4H-SiC, silicon antisite on the carbon site complexed with a silicon antisite on the carbon site, 4H polytype, charge 0, Cs symmetry, local vibrational mode: the highest of 5, in a phonon gap by r2SCAN → mode kinetic energy fraction on the defect Si 0.33, E_kin(atom)/E_kin(mode) for Si at 2.15 Å from the defect's Si (higher ratio of 2 such atoms) 0.21, normalized kinetic energy distribution (KED) weight of the Si atom contributing most to the mode out of 4 nearby 0.14, E_kin(atom)/E_kin(mode) for Si at 2.15 Å from the defect Si (smaller ratio of 2 such atoms) 0.06, normalized kinetic energy distribution (KED) weight of the Si atom contributing 2nd most to the mode out of 4 nearby 0.04, fraction of the mode's kinetic energy on a nearby Si atom (3rd largest contribution among 4 such atoms) 0.03
wurtzite GaN (P63mc), Sc on Ga's site next to Si on Ga's site, charge +1, C1 symmetry, local vibrational mode: the 2nd highest of 7, mainly a stretch of N-Si by r2SCAN → mode kinetic energy fraction on N at 1.77 Å from the defect's Si 0.61, mode kinetic energy fraction on the defect Si 0.22, angle between the c axis and the displacement of the defect Si atom 75 degrees